Calculated properties

Mg3PdCu (Cmcm) by GGA-PBEsol => bulk modulus K 67 GPa
ordered Mg0.5Cd0.5Se0.75Te0.25 (R3m) by r²SCAN => reciprocal of the direction-averaged inverse hole effective mass 0.364 m_0
Ga5InTeSe5 (Cm) by rev-vdW-DF2 => atomic volume 27 A^3/atom
TlNi2Se2 (I4/mmm), Se(Tl)⁰, 25-atom cell, μi = μi(pure element) by GGA-PBEsol => formation energy 1.2 eV
Mg3La2Co2 (C2/m), (100) surface, 5.0 Å film by GGA-PBEsol => net magnetic moment μ 0.0 μB/atom
SrSiO3 (Pm-3m), Sc substituting for Sr, 1 in 8 by HSE06 (remark: doubtful: the moment doesn't fit the electron count, so bands are partly filled on this k-mesh) => calculated largest gap near EF 4.609 eV, calculated E_LUMO − E_HOMO 0.000 eV, M_tot per cell 0.750 μB, max. atomic spin moment ms 0.627 μB
Al8C3N4 (R-3m), Mg(Al) (next to 3 C), 1 in every 24 substituted by HSE06 => density of states within about 0.4 eV of the Fermi energy 0.105 states/eV per atom
In2Sc2La2O (I4/mmm), V(O)⁰, calculated in a cell of 35 atoms by GGA-PBEsol => density of states within about 0.4 eV of the Fermi energy 0.788 states/eV per atom
SrHOI(11-20) slab (P63mc), film thickness 10.5 Å by r²SCAN => E_vac − E_CBM 1.6 eV
Ga2Ni4ZrSc (Amm2) by HSE06 => density of states within about 0.4 eV of the Fermi energy 0.486 states/eV per atom
In3AsSb2 (Cm), In(As)⁰ (5-fold site), calculated in a cell of 24 atoms by HSE06 => density of states within about 0.4 eV of the Fermi energy 0.300 states/eV per atom
ordered Ti2In0.5Ga0.5 (C2/m) by r²SCAN => density of states within about 0.2 eV of the Fermi energy 0.738 states/eV per atom